Simulation summary

Hf8C3As2N3 (#164)
functional: PET-MAD-S 1.6 (machine-learned potential)
elastic stiffness constant C44: 173.8 GPa
νH: 0.208